Within RPBE//rev-vdW-DF2, the reaction Mo((CH3)3CN)2(N(CH3)2)2* → Mo((CH3)3CN)(N(CH3)2)2* + (CH3)3CN* on Si-terminated tetragonal MoSi2(112) precovered with 2.4 N(CH3)2 per nm² (surface cell area 1.65 nm²) (remark: the surface itself rearranges; the layer rearranges into a higher form than its reference, and a lower one may exist; the reactant is unbound in this method, so this means little) is found to have an energy barrier for the surface reaction from the adsorbed initial state of 2.62 eV.
Within optB88-vdW//rev-vdW-DF2, the reaction Ru(tmm)(CO)3* → Ru(CO)3* + tmm* on Al/Ru-terminated RuAl(110) (tmm: trimethylenemethane) (remark: the same calculation in rev-vdW-DF2 missed its lab check; a pose with a barely broken bond is lower; DFT didn't follow the whole path) is found to have an energy barrier for the surface reaction from the adsorbed initial state of 0.28 eV.
Within r2SCAN+rVV10//rev-vdW-DF2, the reaction PH3* → PH2* + H* on Rh(100) (remark: the same calculation in rev-vdW-DF2 missed its lab check; the saddle is mainly another motion than the bond's breaking) is found to have an energy barrier for the surface reaction from the adsorbed initial state of 0.01 eV and a transition-state energy relative to the gas-phase reactant of -2.00 eV.
Within optB88-vdW//rev-vdW-DF2, the elementary step HCHO* → HCO* + H* on EtCp-covered Ru(0001) (1.9 EtCp nm⁻²) (surface cell area 1.59 nm²) (remark: the same calculation in rev-vdW-DF2 missed its lab check on clean surfaces' barriers) is found to have an energy barrier for the surface reaction from the adsorbed initial state of 0.13 eV.